HSE06-D3//r2SCAN+rVV10 gives Pt(MeCp)Me3 adsorbed on bare bixbyite Y2O3(111) (coverage 0.52 per nm², intact) (remark: not checked against measurements; partly dissociated, with a bond stretched by over 18%) an electronic adsorption energy ΔE_ads, exothermic negative of -1.65 eV. rev-vdW-DF2 gives HexSH adsorbed on bare Cu(111) (associative (non-dissociative) adsorption at 0.67 nm⁻²) (remark: the same calculation in r2SCAN+rVV10 missed its lab check) an electronic adsorption energy ΔE_ads, exothermic negative of -1.14 eV. rev-vdW-DF2 predicts that 1,3-dimethylimidazol-2-ylidene adsorbed on bare TiN(100) (associative (non-dissociative) adsorption at 0.86 nm⁻²) (remark: the same calculation in r2SCAN+rVV10 missed its lab check) has an electronic adsorption energy ΔE_ads, exothermic negative of -1.41 eV. rev-vdW-DF2 predicts that MoOBr/MoSi2(10-11) (hexagonal phase, Si termination) (remark: this method missed its lab check) has an adsorbate binding energy (negative = attractive) of -5.55 eV and a formation energy relative to Mo(s), HBr(g), H2O(g) and H2(g) of -2.16 eV. r2SCAN+rVV10//rev-vdW-DF2 predicts that Al(CH2CHCH2)(C2H5)2 on Al/Co-terminated CoAl(110) (remark: the same calculation in rev-vdW-DF2 missed its lab check; a bond is so stretched that an adsorbate may be little more than its pieces; the slab's lower magnetic state isn't used) has an adsorbate binding energy (negative = attractive) of -3.08 eV and a ΔEf (vs. Al(s), CH4(g), H2(g)) of 3.71 eV. RPBE-D3//r2SCAN+rVV10 gives CrCp2 adsorbed on hydroxylated α-Al2O3(0001), with 15.3 bridging OH per nm² (coverage 0.73 per nm², intact) (remark: not checked against measurements) an electronic adsorption energy ΔE_ads, exothermic negative of -0.82 eV. rev-vdW-DF2//r2SCAN+rVV10 predicts that WCl6 adsorbed on the hydroxylated anatase TiO2 (001) surface (4.7 terminal OH nm⁻²) (associative (non-dissociative) adsorption at 0.78 nm⁻²) (remark: not checked against measurements; the real surface's reconstruction is left out) has an electronic adsorption energy ΔE_ads, exothermic negative of -0.45 eV. HSE06-D3//r2SCAN+rVV10 predicts that SiH2(NEt2)2 adsorbed on bare monoclinic HfO2(-111) (associative (non-dissociative) adsorption at 0.57 nm⁻²) (remark: not checked against measurements) has an electronic adsorption energy ΔE_ads, exothermic negative of -2.38 eV. r2SCAN+rVV10 predicts that butanal adsorbed on diamond(100)-(2×1), with one H on each dimer atom (coverage 0.99 per nm², intact) (remark: not checked against measurements) has an electronic adsorption energy ΔE_ads, exothermic negative of -0.41 eV. RPBE-D3//r2SCAN+rVV10 gives SiCl4/β-Si3N4(0001) with 6.0 F nm⁻² and 6.0 NH nm⁻² (associative (non-dissociative) adsorption at 0.67 nm⁻²) (remark: not checked against measurements) an electronic adsorption energy ΔE_ads, exothermic negative of -0.35 eV. rev-vdW-DF2 predicts that adsorbed MoOBr3 on Mo(111) (remark: this method missed its lab check; some starts fell apart, so it may be short-lived) has an adsorbate binding energy (negative = attractive) of -5.64 eV and a formation energy relative to Mo(s), HBr(g), H2O(g) and H2(g) of -6.33 eV. rev-vdW-DF2//r2SCAN+rVV10 gives H2O2 on hydroxylated h-La2O3(0001) (10.0 OH/nm²) (associative (non-dissociative) adsorption at 0.83 nm⁻²) (remark: not checked against measurements; one of several forms of this termination; the surface is metastable, as it has a lower form) an electronic adsorption energy ΔE_ads, exothermic negative of -1.14 eV.